formula	symmetry	case	functional	remark	frequency of resonant phonon scattering [THz]
C	Fd-3m, #227	nickel interstitial defect (Ni_{i}), charge state q = 0	PBEsol (partly with r²SCAN force constants) + T-matrix	not checked against measurements; from a small supercell, whose images affect the defect strongly	3.7
sapphire (Al2O3)	-	fluorine dopant on an oxygen site (FO), q = -1, off-site relaxation to a geometry resembling F_i + neighboring vacancy	HSE06 (partly with r²SCAN force constants) + T-matrix	not checked against measurements; the defect's scattering is probably a little low; a weak resonance can come from the cell's size	2.9